First-principles data

Cu2ZnSnTe3Se (space group Cm); r²SCAN+rVV10; root-mean-square displacement of Cu along one axis at 298 K 0.131 Å; root-mean-square displacement of Zn along one axis at 298 K 0.122 Å; root-mean-square displacement of Sn along one axis at 298 K 0.105 Å; root-mean-square displacement of Te along one axis at 298 K 0.106 Å; root-mean-square displacement of Se along one axis at 298 K 0.106 Å
tetragonal AuCu₃Sc₂ (space group P4mm), gold-197 Mössbauer spectra; r2SCAN; quadrupolar splitting for Au -1.84 mm/s; electric field gradient (EFG) Vzz at gold nuclei -17.4 ×10²¹ V/m²; asymmetry parameter of the electric field gradient at Au 0.00
hexagonal Au₆La₂Si₃ (space group P-62m); r2SCAN; asymmetry parameter of the electric field gradient at Si 0.08
monoclinic AlIr₂Sr₂ (space group C2/c); r2SCAN; Ir NQCC (absolute value) 590 MHz; position of the highest-frequency peak in the iridium NQR spectrum 298 MHz
monoclinic Ag₂GaInSe₂Te₂ (space group C2); r²SCAN+rVV10 and r²SCAN; polaronic hole mass 0.57 m0
alpha-BiClO₃Se, electrons in the conduction band; HSE06+SOC; maximum PF/τ at 900 K 19 ×10¹⁰ W/(m K² s)
Cr2IrB2 (space group Pnnm), 193Ir Mössbauer spectrum; r2SCAN; quadrupolar splitting for Ir 2.35 mm/s; electric field gradient (EFG) Vzz at iridium nuclei 14.9 ×10²¹ V/m²; asymmetry parameter of the electric field gradient at Ir 0.39
rhombohedral Rb₃S₈Sm₃U (space group R-3m); r²SCAN+rVV10; abs(ms) on U (SOC, no 4f moments) 1.77 Bohr magnetons
rhombohedral O₁₂P₃Te₂ (space group R-3); r2SCAN; E_hull 57 meV atom⁻¹; cohesive energy 4.60 eV atom⁻¹; spin-orbit-corrected formation energy per atom -1.725 eV atom⁻¹
hexagonal AsNa₃ (space group P6₃/mmc); r²SCAN+SOC (remark: The undoped crystal's own electrons and holes change the coefficient by 10 μV/K or more up to 10¹⁸ per cm³ at 600 K and up to 10¹⁹ at 900 K, and the second set's often at heavier doping and lower temperature too. Those values, of which some even have their sign reversed, hang on the gap, and on giving electrons and holes the same relaxation time. r2SCAN usually makes a gap too narrow. HSE06 gives these bands a gap of 0.66 eV); intrinsic carrier concentration at 300 K 4.9e+13 cm^-3
amorphous Ge–Sb–Te (29 at.% Ge, 34 at.% Sb and 37 at.% Te); r²SCAN with HSE06's shift (remark: a learned potential made the glass; this method failed a lab check: Tauc gap, between like materials); calculated Tauc band gap 0.419 eV
vacancy-ordered double perovskite Br₆PdRb₂; HSE06+SOC; Seebeck coefficient S of the undoped material at 600 K -582 μV/K; Seebeck coefficient S of the undoped material at 900 K -412 μV/K
monoclinic Au₂Pd₃Sn₂ (space group C2/m); r2SCAN; electric field gradient (EFG) Vzz at gold nuclei -8.50 ×10²¹ V/m²; asymmetry parameter of the electric field gradient at Au 0.18; Au NQCC (absolute value) 112 MHz; position of the highest-frequency peak in the gold NQR spectrum 56.5 MHz
monoclinic Cr₂GeO₈Sn (space group C2/m); r²SCAN+SOC; anisotropy constant K 0.036 MJ/m³; MAE 0.014 meV per magnetic atom
orthorhombic HfTe₅ (space group Cmcm), holes; HSE06+SOC; Seebeck coefficient S at T = 300 K and doping concentration 1e+18 cm⁻³ -7 μV/K; Seebeck coefficient S at T = 300 K and doping concentration 1e+20 cm⁻³ 70 μV/K
rhombohedral F₆MnMo (space group R-3); r²SCAN+SOC; m_orb(Mn) for M ∥ c 0.003 Bohr magnetons; manganese orbital moment m_orb for S ∥ a 0.002 Bohr magnetons
orthorhombic CaIn₃Ir (space group Pnma), iridium-193 Mössbauer spectra; r2SCAN; quadrupolar splitting for Ir -0.82 mm/s; electric field gradient (EFG) Vzz at iridium nuclei -4.93 ×10²¹ V/m²; asymmetry parameter of the electric field gradient at Ir 0.67
tetragonal Cs₉InO₄ (space group I4/mcm); r²SCAN+rVV10; E_hull 0.0 meV atom⁻¹; cohesive energy 2.60 eV atom⁻¹; total density of states (TDOS) at EF 0.07 per eV per atom; band value of the electronic specific heat coefficient 2.2 mJ/(mol K²)
TiVMn2 (space group P4/mmm); r²SCAN+SOC; anisotropy constant K 0.061 MJ/m³; MAE 0.0068 meV per magnetic atom; magnetic anisotropy field HK 0.71 T; magnetic hardness parameter 1.29; upper limit of the energy product 9 kJ/m³
tetragonal CoCuSc₂ (space group P4/mmm); r2SCAN; mean spins by Hirshfeld partitioning (Co) 1.29 μB
monoclinic GeNa₂O₄Zn (space group Pc); r2SCAN; rms displacement u_rms of Na along [100] at T = 298 K 0.129 Å; square root of the b-axis mean-square displacement of Na at 298 K 0.122 Å; 298 K rms displacement ⟨u_c²⟩^(1/2) of sodium atoms 0.114 Å; rms displacement u_rms of Zn along [100] at T = 298 K 0.093 Å; square root of the b-axis mean-square displacement of Zn at 298 K 0.092 Å; 298 K rms displacement ⟨u_c²⟩^(1/2) of zinc atoms 0.092 Å
tetragonal Au₂Se₂Sr (space group I4₁/amd); r²SCAN+rVV10; Au NQCC (absolute value) 557 MHz; position of the highest-frequency peak in the gold NQR spectrum 283 MHz
rhombohedral Ga₂O₃ (01-12) with a Ni₃Sn₄ (100) overlayer; r²SCAN+rVV10; interfacial dipole shift -0.18 eV
monoclinic Cu₇IrZn₃ (space group Cm), iridium-193 Mössbauer spectra; r2SCAN; quadrupolar splitting for Ir -0.75 mm/s; electric field gradient (EFG) Vzz at iridium nuclei -4.46 ×10²¹ V/m²; asymmetry parameter of the electric field gradient at Ir 0.74